Simulation summary

With HSE06 on r2SCAN+rVV10 geometries, we obtain for paired Y_Zr and V_O at the 180° DW on (100) in o-ZrO2 (Pca2_1) (same tetragonal distortion in both domains, no polar-layer offset, q = +1, complex at nonpolar parent coordinates (0, 0, 0) and (0.25, -0.25, 0.25), 3-coordinate O site, 51 Å² of DW per complex, DW motion without O leaving its cation tetrahedron) (remark: not checked against measurements; the defect changes its form as the wall passes; a layer can be half reversed, so the wall's places are only nominal; the wall slides freely from some places; the fixed cell favours places midway through a step; depends on the cell's width; uncorrected for its images' field, which can attract the wall) a highest overall energy barrier for domain-wall motion past the defect in the easier direction of 0.614 eV and an overall activation energy for the domain wall to cross the defect, harder direction of 0.686 eV.
Calculations on V_O at the 180° (010) DW in polar o-phase HfO2 (Pca2_1) (same tetragonal distortion in both domains, no polar-layer offset, q = +2, defect at nonpolar parent coordinates (0.25, 0.75, 0.25), 3-coordinate O site, 53 Å² of DW per defect, DW motion without O leaving its cation tetrahedron) with r2SCAN+rVV10 (remark: not checked against measurements; the wall slides freely from some places; uncorrected for its images' field, which can attract the wall) yield a highest overall energy barrier for domain-wall motion past the defect in the easier direction of 0.856 eV and an overall activation energy for the domain wall to cross the defect, harder direction of 0.876 eV.
Calculations on ferroelectric Pca21 Hf0.5Zr0.5O2 with the Al_Hf–V_O pair at a head-to-tail 90° (011) domain wall (a twin that exchanges b and c, by the operation (a,c,b), cations ordered in planes that alternate along a, charge +1, defect at (0, 0, 0) and (0.25, -0.25, -0.25) of the non-polar parent's cell, 3-fold O site, one defect per 75 Å² of wall, wall moving with oxygen staying in its cation tetrahedron) with HSE06 on r2SCAN+rVV10 geometries (remark: not checked against measurements; the periodic cell distorts the wall's potential step; the wall slides freely from some places; only estimated from the clean wall's barrier; uncorrected for its images' field, which can attract the wall) yield a highest overall energy barrier for domain-wall motion past the defect in the easier direction of 0.846 eV and an overall activation energy for the domain wall to cross the defect, harder direction of 0.846 eV.
With PBEsol on r2SCAN+rVV10 geometries, we obtain for paired Mg_Ga and O_N substituents at the 180° DW on (21-30) in wz-GaN (IDB*, kink density 1 per 2.5 cells, wall displacement via kink migration, defect charge state q = 0, located at (0.333, 0.667, 0) and (-0.333, 0.333, 0) in the non-polar reference (parent) cell, wall coverage one per 87 Å²) (remark: not checked against measurements) a highest overall energy barrier for domain-wall motion past the defect in the easier direction of 1.358 eV, an overall activation energy for the domain wall to cross the defect, harder direction of 1.392 eV and a pristine-wall migration barrier for the same area of wall of 1.095 eV.
With r2SCAN on r2SCAN+rVV10 geometries, we obtain for paired Y_Hf and V_O at the 180° DW on (010) in o-HfO2 (Pca2_1) (same tetragonal distortion in both domains, no polar-layer offset, q = +1, complex at nonpolar parent coordinates (0, 0, 0) and (-0.25, -0.25, 0.25), 3-coordinate O site, 53 Å² of DW per complex, DW motion without O leaving its cation tetrahedron) (remark: not checked against measurements; the wall slides freely from some places; only estimated from the clean wall's barrier; uncorrected for its images' field, which can attract the wall) a highest overall energy barrier for domain-wall motion past the defect in the easier direction of 1.401 eV and an overall activation energy for the domain wall to cross the defect, harder direction of 1.507 eV.
Calculations on a substitutional B–Sc pair on Al sites at the 180° (11-20) domain wall of wurtzite AlN (armchair inversion DW, two-site defect carrying charge 0 at (0.333, 0.667, 0) and (-0.333, 0.333, -0.5) in the high-symmetry nonpolar cell, 1 per 107 Å² of DW, motion in the flat-wall approximation) with LDA on r2SCAN+rVV10 geometries (remark: not checked against measurements) yield a highest overall energy barrier for domain-wall motion past the defect in the easier direction of 2.054 eV, an overall activation energy for the domain wall to cross the defect, harder direction of 2.143 eV and a pristine-wall migration barrier for the same area of wall of 1.946 eV.
Calculations on V_O at the 180° (100) DW in polar o-phase ZrO2 (Pca2_1) (with the tetragonal pattern reversed and the polar layers in register, charge +2, defect at (0.25, 0.25, 0.25) of the non-polar parent's cell, 4-fold O site, one defect per 51 Å² of wall, wall moving with oxygen crossing the cation plane) with PBEsol on r2SCAN+rVV10 geometries (remark: not checked against measurements; the wall slides freely from some places; uncorrected for its images' field, which can attract the wall) yield a highest overall energy barrier for domain-wall motion past the defect in the easier direction of 0.397 eV and an overall activation energy for the domain wall to cross the defect, harder direction of 0.404 eV.
Calculations on Sc-doped 180° (010) domain wall (Sc on the Zr site) in the polar orthorhombic Pca2_1 phase of ZrO2 (tetragonal mode in phase across the wall, in-register polar layers, -1 charge state, defect position (0, 0, 0) in nonpolar parent cell units, one defect every 54 Å² of wall, non-crossing wall motion (O within its cation tetrahedron)) with LDA on r2SCAN+rVV10 geometries (remark: not checked against measurements; the wall slides freely from some places; uncorrected for its images' field, which can attract the wall) yield a highest overall energy barrier for domain-wall motion past the defect in the easier direction of 0.371 eV and an overall activation energy for the domain wall to cross the defect, harder direction of 0.376 eV.
With r2SCAN+rVV10, we obtain for Si in place of Hf at the 180° domain wall on (110) in polar orthorhombic (Pca21) Hf0.5Zr0.5O2 (with the tetragonal pattern reversed and the polar layers in register, cations ordered in planes that alternate along c, charge 0, defect at (0, 0, 0) of the non-polar parent's cell, one defect per 74 Å² of wall, wall moving with oxygen crossing the cation plane) (remark: not checked against measurements; depends on the cell's width) a highest overall energy barrier for domain-wall motion past the defect in the easier direction of 0.813 eV, an overall activation energy for the domain wall to cross the defect, harder direction of 1.010 eV and a pristine-wall migration barrier for the same area of wall of 0.245 eV.
Calculations on V_O at the 180° (100) DW in polar o-phase Hf0.5Zr0.5O2 (Pca2_1) (tetragonal distortion in phase across the boundary, polar layers not offset, cation planes alternating along the c axis, net charge +2, defect at nonpolar parent coordinates (0.25, 0.75, 0.25), O site of coordination number 3, 51 Å² of boundary per defect, boundary motion with O confined to its cation tetrahedron) with r2SCAN+rVV10 (remark: not checked against measurements; the defect changes its form as the wall passes; a layer can be half reversed, so the wall's places are only nominal; the periodic cell distorts the wall's potential step; the wall slides freely from some places; the fixed cell favours places midway through a step; depends on the cell's width; a well on the path isn't counted; uncorrected for its images' field, which can attract the wall) yield a highest overall energy barrier for domain-wall motion past the defect in the easier direction of 1.138 eV and an overall activation energy for the domain wall to cross the defect, harder direction of 1.206 eV.
Calculations on Sc in place of Ga paired with a vacancy of N at the 180° domain wall on (10-10) in wurtzite GaN (the zigzag inversion boundary IDB*, charge +1, defect at (0.333, 0.667, 0) and (-0.333, 0.333, 0) of the non-polar parent's cell, one defect per 99 Å² of wall, wall moving held flat) with r2SCAN on r2SCAN+rVV10 geometries (remark: not checked against measurements; uncorrected for its images' field, which can attract the wall) yield a highest overall energy barrier for domain-wall motion past the defect in the easier direction of 3.813 eV and an overall activation energy for the domain wall to cross the defect, harder direction of 3.829 eV.
Calculations on substitutional Sc on the Al site with a paired N vacancy at the 180° domain boundary on the (21-30) plane in wurtzite AlN (IDB*, kink density 1 per 2.5 cells, wall displacement via kink migration, defect charge state q = +1, located at (0.333, 0.667, 0) and (-0.333, 0.333, 0) in the non-polar reference (parent) cell, wall coverage one per 82 Å²) with r2SCAN+rVV10 (remark: not checked against measurements; uncorrected for its images' field, which can attract the wall) yield a highest overall energy barrier for domain-wall motion past the defect in the easier direction of 1.395 eV and an overall activation energy for the domain wall to cross the defect, harder direction of 1.416 eV.
With HSE06 on r2SCAN+rVV10 geometries, we obtain for Al in place of Hf paired with a vacancy of O at the 180° domain wall on (010) in polar orthorhombic (Pca21) HfO2 (with the tetragonal pattern kept and the polar layers in register, charge +1, defect at (0, 0, 0) and (0.25, -0.25, 0.25) of the non-polar parent's cell, 3-fold O site, one defect per 53 Å² of wall, wall moving with oxygen staying in its cation tetrahedron) (remark: not checked against measurements; the defect partly reverses its neighbours; the wall slides freely from some places; only estimated from the clean wall's barrier; uncorrected for its images' field, which can attract the wall) a highest overall energy barrier for domain-wall motion past the defect in the easier direction of 0.653 eV and an overall activation energy for the domain wall to cross the defect, harder direction of 1.260 eV.
With r2SCAN on r2SCAN+rVV10 geometries, we obtain for Sr-doped 180° (010) domain wall (Sr on the Hf site) in the polar orthorhombic Pca2_1 phase of Hf0.5Zr0.5O2 (wall preserving the tetragonal pattern and polar-layer registry, alternating cation layers stacked along c, defect of charge -2 at (0, 0, 0) in the nonpolar parent cell, one per 53 Å² of wall, oxygen shifting only within its metal tetrahedron as the wall advances) (remark: not checked against measurements; the wall slides freely from some places; uncorrected for its images' field, which can attract the wall) a highest overall energy barrier for domain-wall motion past the defect in the easier direction of 0.324 eV and an overall activation energy for the domain wall to cross the defect, harder direction of 0.342 eV.
With PBEsol on r2SCAN+rVV10 geometries, we obtain for Gd in place of Hf paired with a vacancy of O at the 180° domain wall on (010) in polar orthorhombic (Pca21) Hf0.5Zr0.5O2 (with the tetragonal pattern kept and the polar layers in register, cations ordered in planes that alternate along c, charge +1, defect at (0, 0, 0) and (0.25, -0.25, 0.25) of the non-polar parent's cell, 3-fold O site, one defect per 53 Å² of wall, wall moving with oxygen staying in its cation tetrahedron) (remark: not checked against measurements; the wall slides freely from some places; a well on the path isn't counted; uncorrected for its images' field, which can attract the wall) a highest overall energy barrier for domain-wall motion past the defect in the easier direction of 0.637 eV and an overall activation energy for the domain wall to cross the defect, harder direction of 0.781 eV.
With r2SCAN on r2SCAN+rVV10 geometries, we obtain for paired La_Hf and V_O at the 180° DW on (100) in o-HfO2 (Pca2_1) (with the tetragonal pattern reversed and the polar layers in register, charge +1, defect at (0, 0, 0) and (0.25, -0.25, -0.25) of the non-polar parent's cell, 3-fold O site, one defect per 51 Å² of wall, wall moving with oxygen crossing the cation plane) (remark: not checked against measurements; the wall slides freely from some places; uncorrected for its images' field, which can attract the wall) a highest overall energy barrier for domain-wall motion past the defect in the easier direction of 1.110 eV and an overall activation energy for the domain wall to cross the defect, harder direction of 1.403 eV.